Calculated properties

Within r2SCAN, Zr6FeAl2H10 (P-62c) is found to have a net magnetic moment of 0.0 μB per atom.
Within r2SCAN+U, Co3Sb(PO4)4 (Pm) is found to have a net magnetic moment of 0.0 μB per atom.
Within r2SCAN, the manganese iron selenide MnFe2Se4 (C2/m) is found to have a net magnetic moment of 0.0 μB per atom.
Within r2SCAN+U, Ca2Mn2Si4O11(OH)4·2H2O (C2) is found to have a net magnetic moment of 0.2 μB per atom.
Within r2SCAN, ScMnPdPt intermetallic (Pmmm) is found to have a net magnetic moment of 0.0 μB per atom.
Within r2SCAN, TaNbVMo (F-43m) is found to have a net magnetic moment of 0.0 μB per atom.
Within r2SCAN, Y2FeRhAl4 (Amm2) is found to have a net magnetic moment of 0.0 μB per atom.
Within r2SCAN+rVV10, Tl3MnNp2Te6 (C2/m) is found to have a net magnetic moment of 1.0 μB per atom.
Within r2SCAN, RbCuRu2O8 (R-3) is found to have a net magnetic moment of 0.2 μB per atom.
Within r2SCAN, zinc-blende manganese selenide (F-43m) is found to have a net magnetic moment of 0.0 μB per atom.
Within r2SCAN, the calcium palladium fluoride CaPd2F11 (I4/mcm) is found to have a net magnetic moment of 0.1 μB per atom.
Within r2SCAN, Ca4FeSn8 intermetallic (Pmm2) is found to have a net magnetic moment of 0.0 μB per atom.
Sc3Mn intermetallic (Cmcm) was studied in r2SCAN, where its net magnetic moment equals 0.0 μB per atom.
copper aluminate (CuAl2O4) (Cm) was studied in r2SCAN, where its net magnetic moment equals 0.1 μB per atom.
Within r2SCAN+U, the cesium neptunium bromide Cs2NpBr6 (Fm-3m) is found to have a net magnetic moment of 0.0 μB per atom.
Zr3Ti3NiAs2 (P-62m) was studied in r2SCAN, where its net magnetic moment equals 0.0 μB per atom.